DFT results

formula	symmetry	case	functional	result
Bi6Ga5In	P3m1	using the InGa5Sb6 cell parameters	r²SCAN	nearest-neighbor distance averaged over all atoms 2.671 Å; mean Bi-site bond distance (CN = 4) 2.688 Å
MnAuRhTa	I-4m2	using the TaRhNiMn cell parameters	GGA-PBEsol	nearest-neighbor distance averaged over all atoms 2.640 Å; mean Au-site bond distance (CN = 12) 2.650 Å
InAl2Y6Mg3	Immm	shear strain of +4.5% between the [010] and [001] directions	r²SCAN	nearest-neighbor distance averaged over all atoms 3.127 Å; d_min(Mg–first shell) 3.122 Å; distance from Mg to its farthest first-shell neighbor 3.299 Å
rock-salt NaF	Fm-3m	+3% biaxial strain in (111), no Poisson relaxation	r²SCAN	nearest-neighbor distance averaged over all atoms 2.337 Å; d_min(F–first shell) 2.337 Å; distance from F to its farthest first-shell neighbor 2.337 Å
BAl4As4Sb	I-4m2	shear strain of +4.5% between the [100] and [001] directions	HSE	nearest-neighbor distance averaged over all atoms 2.383 Å; d_min(B–first shell) 2.217 Å; distance from B to its farthest first-shell neighbor 2.304 Å
Nb3TaC2As2	P3m1	using the TaNb3C2P2 cell parameters	r²SCAN	nearest-neighbor distance averaged over all atoms 2.301 Å; mean As-site bond distance (CN = 6) 2.612 Å
VLuN2	P63/mmc	using the LuNbN2 cell parameters	r²SCAN	nearest-neighbor distance averaged over all atoms 2.241 Å; mean V-site bond distance (CN = 6) 2.212 Å
Mn2OsSn	F-43m	on the lattice of Mn2FeSn	r²SCAN	nearest-neighbor distance averaged over all atoms 2.686 Å; mean Os-site bond distance (CN = 8) 2.686 Å
NaSrBa2	Pmmm	using the Ba2SrCa cell parameters	GGA-PBEsol	nearest-neighbor distance averaged over all atoms 4.047 Å; mean Na-site bond distance (CN = 8) 4.050 Å
ScLaO3	P-6m2	using the LaYO3 cell parameters	r²SCAN	nearest-neighbor distance averaged over all atoms 2.309 Å; mean Sc-site bond distance (CN = 6) 2.265 Å
ordered ZnSe0.75Te0.25	Pmm2	shear strain of +3.6% between the [100] and [001] directions	r2SCAN+rVV10	nearest-neighbor distance averaged over all atoms 2.527 Å; d_min(Te–first shell) 2.658 Å; distance from Te to its farthest first-shell neighbor 2.680 Å
Ru2TiGe	Fm-3m	shear strain of +3.6% between the [110] and [001] directions	r²SCAN	nearest-neighbor distance averaged over all atoms 2.570 Å; d_min(Ti–first shell) 2.573 Å; distance from Ti to its farthest first-shell neighbor 2.658 Å
RhPt3	Pm-3m	using the Mn3Rh cell parameters	r²SCAN	nearest-neighbor distance averaged over all atoms 2.521 Å; mean Pt-site bond distance (CN = 12) 2.521 Å
PbGe	P63mc	using the SnGe cell parameters	r²SCAN	nearest-neighbor distance averaged over all atoms 2.648 Å; mean Pb-site bond distance (CN = 4) 2.653 Å
α-GaAgO2	-	-3% biaxial strain in (0001), no Poisson relaxation	r²SCAN	nearest-neighbor distance averaged over all atoms 1.993 Å; d_min(Ga–first shell) 1.964 Å; distance from Ga to its farthest first-shell neighbor 1.964 Å
AgTl4Br3I2	C2/m	using the Tl4InBr3I2 cell parameters	r²SCAN	nearest-neighbor distance averaged over all atoms 3.129 Å; mean Ag-site bond distance (CN = 6) 3.126 Å